CuIr2W (#123) (at the lattice parameters of WIr2Al) was studied in DFT (PBEsol), where its basal-plane ρλ equals 5.492 10⁻¹⁶ Ω m² and its c-axis resistivity scaling figure of merit (ρ0λ) equals 8.205 10⁻¹⁶ Ω m².
Within r2SCAN meta-GGA, B2 AlRu (under biaxial strain of -3% in the (001) plane, other dimensions fixed) is found to have a basal-plane ρλ of 5.284 10⁻¹⁶ Ω m², a c-axis resistivity scaling figure of merit (ρ0λ) of 5.436 10⁻¹⁶ Ω m², an energy relative to the unstrained structure of 41.05 meV per atom and a ⟨σ∥⟩ (tension positive) of -17.79 GPa.
Within DFT (PBEsol), AuHf2 (#139) is found to have a basal-plane ρλ of 18.86 10⁻¹⁶ Ω m² and a c-axis resistivity scaling figure of merit (ρ0λ) of 21.75 10⁻¹⁶ Ω m².
AlB2-type YB2 was studied in BLYP, where its basal-plane ρλ equals 11.25 10⁻¹⁶ Ω m² and its c-axis resistivity scaling figure of merit (ρ0λ) equals 14.77 10⁻¹⁶ Ω m².
TiTaNb2 (P4mm) (on the lattice of TiTaW2) was studied in DFT (PBEsol), where its basal-plane ρλ equals 4.170 10⁻¹⁶ Ω m² and its c-axis resistivity scaling figure of merit (ρ0λ) equals 5.500 10⁻¹⁶ Ω m².
Within DFT (PBEsol), BV2 (P-3m1) is found to have a basal-plane ρλ of 7.215 10⁻¹⁶ Ω m² and a c-axis resistivity scaling figure of merit (ρ0λ) of 14.08 10⁻¹⁶ Ω m².
Within DFT (PBEsol), Ti2NbRu3 (P4/mmm) is found to have a basal-plane ρλ of 11.26 10⁻¹⁶ Ω m², a c-axis resistivity scaling figure of merit (ρ0λ) of 25.04 10⁻¹⁶ Ω m², a Voigt-Reuss-Hill Poisson ratio ν_VRH of 0.317, an isotropic aggregate VP of 6.347 km s⁻¹, a polycrystalline transverse sound velocity of 3.286 km s⁻¹ and a ΘD (elastic) of 448.6 K.
Within r2SCAN meta-GGA, alpha-Sc (under 4.5 GPa pressure) is found to have a basal-plane ρλ of 14.05 10⁻¹⁶ Ω m² and a c-axis resistivity scaling figure of merit (ρ0λ) of 4.942 10⁻¹⁶ Ω m².
rock-salt ZrN (Fm-3m) (-1% biaxial strain in the (001) plane) was studied in DFT (PBEsol), where its basal-plane ρλ equals 6.488 10⁻¹⁶ Ω m², its c-axis resistivity scaling figure of merit (ρ0λ) equals 6.643 10⁻¹⁶ Ω m², its energy relative to the unstrained structure equals 4.883 meV per atom and its ⟨σ∥⟩ (tension positive) equals -6.897 GPa.
TaGeSi (#107) was studied in DFT (PBEsol), where its basal-plane ρλ equals 11.98 10⁻¹⁶ Ω m² and its c-axis resistivity scaling figure of merit (ρ0λ) equals 16.01 10⁻¹⁶ Ω m².
Within DFT (PBEsol), L10 CuAu (#123) (under biaxial strain of +0.5% in the (001) plane) is found to have a basal-plane ρλ of 7.577 10⁻¹⁶ Ω m², a c-axis resistivity scaling figure of merit (ρ0λ) of 8.709 10⁻¹⁶ Ω m², an energy relative to the unstrained structure of 0.278 meV per atom and a ⟨σ∥⟩ (tension positive) of 0.550 GPa.
Within r2SCAN meta-GGA, Au (#139) is found to have a basal-plane ρλ of 8.538 10⁻¹⁶ Ω m² and a c-axis resistivity scaling figure of merit (ρ0λ) of 8.588 10⁻¹⁶ Ω m².